Mg₄KSb₃ [R3̄m], +3% equibiaxial strain in (0001) | HSE06 hybrid DFT | atomic volume: 31.9 Å^3/atom
Ge₃C [R3m], -0.75% uniaxial deformation along [112̄0] | GFN1-xTB (tight binding) | atomic volume: 18.6 Å^3/atom
Ti₄PAsBiSb [P2/m], -3% equibiaxial strain in (001) | r2SCAN meta-GGA | atomic volume: 18.6 Å^3/atom
Hf₂S₃Se [Pm] | r2SCAN+rVV10 | atomic volume: 23.1 Å^3/atom
AgZn₃Ba₄Ge₄ [I4̄2m] | HSEsol | atomic volume: 26.1 Å^3/atom
MgZn2Te3 [P3m1] | PET-OMAD-S (machine-learned potential) | atomic volume: 29.7 Å^3/atom
Pt₂TiS₂Se₄ [C2/m] | DFT-LDA | atomic volume: 19.3 Å^3/atom
CoLuH₆ [R3̄m] | DFT (PBEsol) | atomic volume: 6.7 Å^3/atom